[r²SCAN] Mn6Ga5Al (Cmmm): ΔEf = -0.23 eV/atom
[GGA-PBEsol] Mg2Cr2O7 (C2/m): Debye temperature derived from elastic moduli = 573.5 K
[r²SCAN] TiAu, (100) thin film, ca. 14 Å thick, outermost gold exchanged for platinum (remark: doubtful): electron work function = 4.20 eV
[SevenNet-l3i5 (machine-learned potential)] ScV2 (I4/mmm), (110) surface, 9.0 Å film: E_surf = 1.61 J m-2
[HSE] Na3VBr6 (C2), (100) surface, 10.1 Å film (remark: doubtful: this k-mesh is coarse for a metal): CBM depth below vacuum = 5.33 eV
[BEEF-vdW] (110)-oriented IrPdCuGa surface (F-43m), slab thickness = 8.4 Å: mean density of states in a window of roughly ±0.2 eV centred on EF = 0.546 states/eV per atom
[GGA-PBEsol] Cr2Pd3Pt5 (Pm) (remark: not the ground state): B0 = 182 GPa
[r²SCAN] (100)-oriented YFe2Ge2 surface (I4/mmm), slab thickness = 3.9 Å (remark: doubtful: it includes the strain energy of another functional's geometry): E_surf = 1.48 J m-2
[GGA-PBEsol] TlGa3S4 (I422): ΔEf = -0.54 eV/atom
[r²SCAN] SrBi2O6 (P-31m), sodium-for-bismuth substitution (NaBi), site fraction 1/6: unit-cell parameter a = 5.686 Å, c-axis length = 5.228 Å, average distance from the impurity site to the 6 nearest atoms = 2.299 Å, relative variation of the volume per atom = 0.938 %
[DFT-LDA] Ti2BiSb (P2_1) (remark: doubtful: it includes the strain energy of another functional's geometry): ΔEf = -0.37 eV/atom
[r²SCAN] RbMgBi (P4/nmm), neutral bismuth-site vacancy (VBi), 24-atom host supercell: computed largest eigenvalue gap in the neighborhood of the Fermi level = 0.604 eV, computed E_gap (HOMO-LUMO) = 0.000 eV
[r²SCAN] Cs2AgBiI4Br2 (I4/mmm): electron band mass = 0.24 m₀
[r²SCAN] (11-20)-oriented CuFeSb surface (R3m), slab thickness = 6.1 Å (remark: doubtful: the cells may differ in a second way, such as a distortion that only some of them made, so their differences needn't come from the stated change): magnetization M = 0.89 μ_B/atom
[GGA-PBEsol] WRuCu2Al6 (C2), iron-for-copper substitution (FeCu) (14-fold site), site fraction 1/6: mean density of states in a window of roughly ±0.4 eV centred on EF = 0.532 states/eV per atom
[GGA-PBEsol] (110)-oriented CaY2Pd surface (P4/mmm), slab thickness = 10.0 Å (remark: doubtful): mean density of states in a window of roughly ±0.2 eV centred on EF = 1.062 states/eV per atom
[r²SCAN+D3(BJ)] A15 trimolybdenum silicide (Pm-3n): mean density of states in a window of roughly ±0.4 eV centred on EF = 0.461 states/eV per atom
[GGA-PBEsol] Si (silicon) (P222_1), neutral single vacancy (VSi) (site 5 of 7), 72-site supercell, all Δμ = 0 relative to the elemental phases: defect formation energy = 3.35 eV
[PET-OMat-S (machine-learned potential)] (100)-oriented BeHgS2 surface (Pmn2_1), slab thickness = 7.4 Å: E_surf = 0.18 J m-2
[HSE] BiNbO4 (bismuth niobate) (P-1), silver-for-bismuth substitution (AgBi) (6-fold site), site fraction 1/4: substitutional energy = 4.78 eV
[HSE] CaTi2O4-type magnesium aluminate, rhodium-for-aluminum substitution (RhAl), site fraction 1/12: computed largest eigenvalue gap in the neighborhood of the Fermi level = 4.402 eV, computed E_gap (HOMO-LUMO) = 4.402 eV
[HSE] La2YSc (Cm): mean density of states in a window of roughly ±0.4 eV centred on EF = 1.114 states/eV per atom
[GGA-PBEsol] Ta2NbVO10 (Amm2), neutral V interstitial, 28-atom cell, from the pure elements: defect formation energy = -0.41 eV
[r²SCAN] Mg4Rh5Zn (P4/mmm), (110) surface, 6.5 Å film: electron work function = 4.42 eV